Simulation summary

reaction OH* → H* + O* on Si-terminated Mo$_{3}$Si(110) precovered with 17.7 Si per nm², 1.35 nm² cell | optB88-vdW//rev-vdW-DF2 (remark: the same calculation in rev-vdW-DF2 missed its lab check on clean surfaces' barriers; the surface itself rearranges; the layer rearranges into a lower form than its reference; the search may have missed a lower arrangement of the layer; the barrier may be too low, as DFT didn't follow the whole path) | reverse activation barrier from the separately adsorbed products 1.67 eV
*CH$_{3}$CH$_{2}$I → *CH$_{2}$CH$_{2}$I + *H on PF$_{3}$*-precovered Ru(0001), 2.9 PF$_{3}$* nm⁻², 1.02 nm² cell | r2SCAN+rVV10//rev-vdW-DF2 (remark: the same calculation in rev-vdW-DF2 missed its lab check on clean surfaces' barriers; an adsorbed state may be short-lived) | reverse activation barrier from the separately adsorbed products 1.10 eV